Calculated properties

Formula	System	Method	Remark	net Rh atom uptake per ALD cycle at 300 °C [atoms/nm²]
thermal ALD of Rh on Rh(111) from [RhCl(PF3)2]2, then CH3CH2I, then H2	doses: 10 Pa for 2 s then 100 Pa for 10 s then 100 Pa for 10 s, with 5 s purges	a mean-field microkinetic model on rev-vdW-DF2 (worse than guessing on published processes)	this model missed its lab check; self-limited growth, with solid Rh2P favoured; not yet steady	2.9